First-principles data

| Crystal | Symmetry | System | Functional | Remark | Electron effective mass [electron masses] |
|---|---|---|---|---|---|
| PdSeBr | C2/m, No. 12 | cell parameters taken from PdSBr | vdW-DF-cx | - | 0.39 |
| Cd2SeS | Pmc21 | - | HSE06 | - | 0.14 |
| lithium orthovanadate (Li3VO4) | P2/c, No. 13 | - | PBEsol | - | 3.27 |
| P4Ta2O11 | P-1 | - | PBEsol | doubtful | 2.08 |
| ZrSi2GeO8 | Cm, No. 8 | - | PBEsol | - | 0.54 |
| C34H16 | P21/c | -2.25% biaxial strain in the (001) plane, other dimensions held | rVV10 | - | 1.13 |
| C7Cl9N | Fdd2, No. 43 | - | r²SCAN+D4 | doubtful | 4.51 |
| half-Heusler PtTiGe | F-43m, No. 216 | - | HSE06 | doubtful: the result may have an error that comes from the set-up or the analysis | 0.82 |
| NbGaSr2O6 | I4/m, No. 87 | - | r2SCAN | doubtful | 1.46 |
| C6H8B2O4 | P-1, No. 2 | - | r²SCAN+D4 | - | 1.74 |
| Zn6S3SeTe2 | Cm, No. 8 | - | PBEsol | - | 0.13 |
| TiLi2Ag2S4 | Aem2, No. 39 | - | r2SCAN | - | 1.24 |
| tetragonal strontium nickel tungstate | - | - | mBJ | - | 2.12 |
| Ga2Se2Te | I41md, No. 109 | (100) biaxial strain, ε = -1% | PBEsol+D3(BJ) | doubtful | 0.37 |
| Pb3P2O8 | C2/m, No. 12 | - | rev-vdW-DF2 | doubtful: it relaxed to a cell whose proportions differ from the given one's by over 8% | 0.57 |
| ZnAg2Ba2O2Se2 | I4/mmm, No. 139 | - | PBEsol | - | 0.10 |
| Ag2LaSbTe3S | Pm | on the lattice of Na2LaSbTe3S | rVV10 | doubtful: the gap is so narrow that the bands may be inverted | 0.28 |
| Cs2CdTiO4 | I-4 | - | r²SCAN+D3(BJ) | - | 0.61 |
| selenium (Se) | C2221, No. 20 | -3% axial strain along [010] at fixed cross-section | TASK | - | 0.65 |
| C28H24N2O4S4 | P-1 | at 2 GPa | PBEsol+D3(BJ) | - | 1.76 |
| SnO | Pca21 | - | LDA | - | 0.41 |
| delafossite ScCuO2 | R-3m | +4.5% biaxial strain in the (0001) plane | PBEsol+U | - | 0.81 |
| TiCdBaSe4 | P21/m, No. 11 | under biaxial strain of +2% in the (100) plane, other dimensions fixed | EV93 | doubtful | 2.95 |
| AlInO3 | R3c, No. 161 | (0001) biaxial strain, ε = -1.5% | SCAN | - | 0.32 |